First-principles data

We ran DFT-LDA on cubic ScMg3 (space group #221) and found that its mean atomic volume is 21.5 A^3/atom.
We ran PBE+U on tetragonal GdAu4Si2 (space group #131) and found that its mean atomic volume is 18.7 A^3/atom.